Computed values

At the r2SCAN+rVV10 level, monoclinic KBiHgS3 (No. 11) shows a hole effective mass along the b axis of 0.46 m_0, a hole effective mass m_h* at 12° from the (100) normal of 8.6 m_0 and an effective mass of holes at 12° to the c-axis of 28 m_0.
At the DFT (r2SCAN) level, rhombohedral CaIn2SnO6 (No. 146) shows an in-plane (ab) hole effective mass of 5.4 m_0 and a c-axis hole mass m_h,c of 8.4 m_0.
According to DFT (r2SCAN), tetragonal TlGd(PO4)2 (No. 119) has an in-plane (ab) hole effective mass of 2.8 m_0 and a c-axis hole mass m_h,c of 10 m_0.
According to r2SCAN+rVV10, orthorhombic Ba2AlSbTe5 (No. 62) has a hole effective mass along the b axis of 0.86 m_0, an effective mass of holes in the a direction of 3.8 m_0 and a c-axis hole mass m_h,c of 5.7 m_0.
According to DFT (r2SCAN), monoclinic AgZrTeO6 (No. 15) has an effective mass of holes in a direction inclined at 15° to [101] of 1.4 m_0, a hole effective mass along the b axis of 4.5 m_0 and an effective mass of holes in a direction inclined at 18° to [10−1] of 5.4 m_0.
According to r2SCAN+U, trigonal CaUNbO6 (No. 163) has a c-axis hole mass m_h,c of 42 m_0.
According to r2SCAN+U+rVV10, rhombohedral Mn3VI8 (No. 166) has an in-plane (ab) hole effective mass of 1.3 m_0.
At the r2SCAN+rVV10 level, C24H26Cl2N4O12 (P2/c) shows a c-axis hole mass m_h,c of 22 m_0 and a hole effective mass along the b axis of 48 m_0.
At the r2SCAN+U+rVV10 level, orthorhombic titanium oxybromide (TiOBr) (No. 59) shows an effective mass of holes in the a direction of 1.8 m_0, a hole effective mass along the b axis of 5.7 m_0 and a c-axis hole mass m_h,c of 11 m_0.
According to r2SCAN+U, Nd3FeO6 (Cmc21) has a c-axis hole mass m_h,c of 4.6 m_0, a hole effective mass along the b axis of 13 m_0 and an effective mass of holes in the a direction of 23 m_0.
According to r2SCAN+rVV10, monoclinic C13H11N3O3S (No. 5) has a m* of holes at 2° from the a-axis of 12 m_0 and a hole effective mass along the b axis of 12 m_0.
According to DFT (r2SCAN), monoclinic aluminum niobate (No. 12) has a hole effective mass along the b axis of 3.1 m_0, a hole effective mass m_h* at 13° from the (001) normal of 3.9 m_0 and a m* of holes at 13° from the a-axis of 6.5 m_0.